Calculated properties

[rev-vdW-DF2] hydroxylated (101) face of α-cristobalite SiO₂ with 4.9 OH nm⁻² present as single silanols, band of the Si-I stretch of I bonded to Si (mixed with the skeletal bend at SiH2 bonded to I and O; one mode per cell) at the reacting site before the step O-SiH2I* + H2O → O-SiH2(OH)* + HI (earlier: SiH2I2 binds at O-H and loses I as HI), 1.6 nm² per periodic cell (remark: not checked against measurements; less sure, as it couples to atoms that were held): infrared intensity per cell for polarization perpendicular to the surface = 5.3 km/mol